DFT (PBEsol) gives Pt10InGa5 (P2/m) a bulk modulus of 201 GPa.
hybrid DFT (HSE06) gives the (10-11) face of Na3Bi (trisodium bismuthide) (P-3c1) (10.3 Å thick film) an E_surf of 0.42 J/m2.
DFT (r2SCAN) gives the (100) surface of PdZn3 (I4/mmm) (5.5 Å film) an avg. NN distance r_NN of 2.604 Å, a separation of the film's two opposite outermost atomic planes of 3.743 Å and a shortest interatomic distance of 2.528 Å.
PET-OMAD-S (machine-learned potential) predicts that TaNbC2 (R3m) has an E_form of -0.56 eV per atom.
vdW-DF2 predicts that the point defect Mo_Ag in 2H-silver aluminium oxide (1 out of 8) (remark: doubtful: the moment doesn't fit the electron count, so bands are partly filled on this k-mesh) has a net spin magnetic moment per cell of 4.518 μ_B and a largest local spin magnetic moment μ_spin of 3.236 μ_B.
r2SCAN+D3(BJ) predicts that Pt8TeSe7 (R3m) has an E_form of -0.33 eV per atom.
DFT (r2SCAN) predicts that the point defect Si_C (site 6 of 7) in Ta4Nb2VC7 (R3m) (x_Si = 4.76%) has a lattice parameter a of 3.164 Å, a c lattice constant of 53.92 Å, a mean dopant–neighbour distance over the 6 closest atoms of 2.441 Å and a relative variation of the volume per atom of 2.518 %.
DFT (PBEsol) predicts that Zn12SbAs7O24 (P1) has a G_VRH of 15.22 GPa, a Hill-averaged Young's modulus of 38.66 GPa, a Γ-point frequency of the computational cell's topmost phonon branch of 787.4 1/cm, a mixing enthalpy with respect to P21/c Zn3As2O6 and P21/c Zn3Sb2O6 of 0.661 meV/atom, a ν (Hill average) of 0.270 and a polycrystalline P-wave velocity of 3.315 km/s.
hybrid DFT (HSE06) gives the (001) surface of B19 MoRh (Pmma) (14.3 Å film) a density of states N(E) averaged over approximately E_F ± 0.2 eV of 0.674 states/eV per atom.
r2SCAN+rVV10 predicts that TaWMo2N4 (P-3m1) has a density of states N(E) averaged over approximately E_F ± 0.4 eV of 0.347 states/eV per atom.
hybrid DFT (HSE06) predicts that Zn substituting for Al in Ni2AlO4 (I41/amd) (1 in 4) (remark: doubtful: the run may have ended in a false, metastable or unconverged electronic or spin state) has a density of states N(E) averaged over approximately E_F ± 0.4 eV of 0.089 states/eV per atom and a largest local spin magnetic moment μ_spin of 1.541 μ_B.
DFT (r2SCAN) predicts that Rb2CdPb (Cmcm) (remark: doubtful: the gap is so narrow that the bands may be inverted) has a harmonic average of the effective mass of holes over crystal directions of 0.848 m_e.
hybrid DFT (HSE06) predicts that a neutral Pd-on-Pt antisite (site 2 of 4) in Pt9Pd2Au (P4/mmm) (24-atom cell) has a density of states N(E) averaged over approximately E_F ± 0.4 eV of 1.051 states/eV per atom.
hybrid DFT (HSE06) predicts that the point defect Zr_U in URu2Si2 (C2/m) (1 out of 6) (remark: doubtful: it includes the strain energy of another functional's geometry) has an energy of substitution of 0.26 eV.
hybrid DFT (HSE06) predicts that Fe6GeGa (P-6m2) has a density of states N(E) averaged over approximately E_F ± 0.4 eV of 0.371 states/eV per atom, a spin polarization near the Fermi level of -30.56 % and a largest local spin magnetic moment μ_spin of 3.103 μ_B.
DFT (r2SCAN) gives the (110) surface of Co3Pt4Cu (P4/mmm) (7.6 Å film) a work function φ of 5.08 eV.